DFT results

According to transition-state theory on HSE06-D3(BJ)//r²SCAN+rVV10, the reaction O-H* + O-Ti(OtBu)3* → (O)2Ti(OtBu)2* + tBuOH (later ligand exchange; following O-H* + Ti(OtBu)4 → O-Ti(OtBu)3* + tBuOH; the grafted Ti is bonded to one O and one OH of the surface) on hydroxylated anatase TiO2(001), with 4.7 terminal OH per nm² (1.28 nm² cell) (remark: r2SCAN+rVV10 missed its lab check on barriers; the products lie above the transition state) has a log10 of k in 1/s for the activated step at a temperature of 100 °C of 11.2, a log10 of k in 1/s for the activated step at a temperature of 200 °C of 11.5, a log10 of k in 1/s for the activated step at a temperature of 300 °C of 11.8 and a log10 of k in 1/s for the activated step at a temperature of 400 °C of 11.9.
According to transition-state theory on rev-vdW-DF2//r²SCAN+rVV10, the reaction O-H* + O-B(NMe2)2* → (O)2B(NMe2)* + HNMe2 (later ligand exchange; following O-H* + B(NMe2)3 → O-B(NMe2)2* + HNMe2; the grafted B is bonded to one O of the surface) on amorphous SiO2 with 4.1 OH per nm² (1.45 nm² cell) (remark: r2SCAN+rVV10 missed its lab check on barriers; one patch of a glass that a learned potential made) has a decimal log of the per-second rate constant for surmounting the reaction barrier at 100 °C of 4.7, a decimal log of the per-second rate constant for surmounting the reaction barrier at 200 °C of 6.4, a decimal log of the per-second rate constant for surmounting the reaction barrier at 300 °C of 7.5 and a decimal log of the per-second rate constant for surmounting the reaction barrier at 400 °C of 8.2.
According to transition-state theory on rev-vdW-DF2//r²SCAN+rVV10, the reaction N-SiH2(NEt2)* + NH2 → N-SiH(NH2)(NEt2)* + H (ligand's substitution by a radical; following N-H* + SiH2(NEt2)2 → N-SiH2(NEt2)* + HNEt2; the grafted Si is bonded to one NH of the surface) on β-Si3N4(0001) with 6.0 NH2 and 6.0 NH per nm² (1.50 nm² cell) (remark: not checked against measurements; a barrierless path may exist; a higher saddle may lie on the way; a lower path may exist; an electron probably moves on adsorption; the surface has already gained unpaired spins) has a log10[k(100 °C)/s⁻¹], starting from the adsorbed state of 6.9, a log10[k(200 °C)/s⁻¹], starting from the adsorbed state of 8.2, a log10[k(300 °C)/s⁻¹], starting from the adsorbed state of 9.1 and a log10[k(400 °C)/s⁻¹], starting from the adsorbed state of 9.7.
According to transition-state theory on r²SCAN+rVV10, the etch step (*Ge)GeCl3 → *GeCl + GeCl2(g) (GeCl2 leaving) on H-covered Ge(111) with one adatom bound to each topmost Ge (simulation box with 1.25 nm² in-plane area) (remark: this method missed its lab check on barriers) has a log (base 10) of the elementary rate constant for barrier crossing, in 1/s, at a temperature of 25 °C of -6.2, a log (base 10) of the elementary rate constant for barrier crossing, in 1/s, at a temperature of 250 °C of 2.0 and a log (base 10) of the elementary rate constant for barrier crossing, in 1/s, at a temperature of 600 °C of 6.3.
According to transition-state theory on r²SCAN+rVV10, the ligand transfer O* + PF5 → O-PF4* + F*, which hands F to a top Zn atom (originally bonded to 3 O) on bare (10-10) face of hexagonal wurtzite ZnO (periodic surface cell, 1.34 nm² in area) (remark: not checked against measurements) has a log10 of the kinetic constant in s⁻¹ for the adsorbed molecule passing over the barrier at 150 °C of 7.7, a log10 of the kinetic constant in s⁻¹ for the adsorbed molecule passing over the barrier at 250 °C of 8.8 and a log10 of the kinetic constant in s⁻¹ for the adsorbed molecule passing over the barrier at 350 °C of 9.5.
According to transition-state theory on rev-vdW-DF2//r²SCAN+rVV10, the reaction H* + H* → H2(g) (recombinative desorption) at two neighbouring top atoms (Ga-H and Ga-H) on In0.25Ga0.75N(0001) surface with hydrogen adatoms (H-covered to 0.75 monolayer, 1.11 nm² periodic surface cell) (remark: r2SCAN+rVV10 missed its lab check on barriers; one random arrangement of the alloy) has a log10 of k in 1/s for the activated step at a temperature of 700 °C of 3.2, a log10 of k in 1/s for the activated step at a temperature of 900 °C of 5.2 and a log10 of k in 1/s for the activated step at a temperature of 1100 °C of 6.6.
According to transition-state theory on r²SCAN+rVV10, the reaction SiCl3* + H* → SiCl2* + HCl(g) (elimination from an adsorbed fragment; the group's Cl leaves with the other site's H) at two neighbouring atoms of a step's edge (Si-SiCl3 and Si-H) on otherwise H-covered Si(001)-2×1 with unrebonded SB steps (4.73 nm² cell) (remark: not checked against measurements; a lower path may exist) has a log10 of k in 1/s for the activated step at a temperature of 400 °C of -9.1, a log10 of k in 1/s for the activated step at a temperature of 600 °C of -3.8, a log10 of k in 1/s for the activated step at a temperature of 800 °C of -0.4 and a log10 of k in 1/s for the activated step at a temperature of 1000 °C of 1.9.
According to transition-state theory on r²SCAN+rVV10, the reaction N-GaMe2* + N2H4 → N-GaMe(NHNH2)* + CH4 (co-reactant's ligand exchange; following N-H* + GaMe3 → N-GaMe2* + CH4; the grafted Ga is bonded to one N and one NH2 of the surface) on (10-10) face of GaN with all outermost Ga singly NH2-terminated and all outermost N singly H-terminated (simulation box cross-sectional area: 0.99 nm2) (remark: this method missed its lab check on barriers) has a base-10 log of the elementary-step rate constant, in s⁻¹, from the adsorbed initial state at 100 °C of -11.8, a base-10 log of the elementary-step rate constant, in s⁻¹, from the adsorbed initial state at 200 °C of -6.6, a base-10 log of the elementary-step rate constant, in s⁻¹, from the adsorbed initial state at 300 °C of -3.1 and a base-10 log of the elementary-step rate constant, in s⁻¹, from the adsorbed initial state at 400 °C of -0.7.